First-principles data

With r2SCAN+rVV10, we obtain for HgTbCsSe3 (Cmcm) a minimum Hg–Se interatomic distance of 2.59 Å, a minimum Tb–Se interatomic distance of 2.91 Å and a minimum Cs–Se interatomic distance of 3.60 Å.
With r2SCAN+rVV10, we obtain for TiCa3Sr3S8 (R-3m) a me* (∥ ab) of 3.4 m₀ and a me* along c of 2.9 m₀.